With DFT-PBEsol, we obtain for Sr2TeF2 [I4/mmm] a cell volume per atom of 22.2 Å3/atom.

With BEEF-vdW, we obtain for cubic RhIr7 [Fm-3m, no. 225] a lowest zone-center optical phonon frequency (negative if imaginary) of 104.9 cm-1.

With PBEsol+D3(BJ), we obtain for Cs2AlF5 [P4/mmm] a lowest zone-center optical phonon frequency (negative if imaginary) of 60.97 cm-1.

With DFT-PBEsol, we obtain for tetragonal ordered Mg0.75Hg0.25O [P4/nmm, no. 129] a N(E) within ~0.4 eV of E_F of 0.043 states/eV per atom, a shear modulus (VRH average) of 60.26 GPa, a Hill Young's modulus E_H of 158.5 GPa, an elastic stiffness constant C11 of 268.5 GPa, an elastic stiffness constant C12 of 94.89 GPa and an elastic stiffness constant C13 of 101.4 GPa.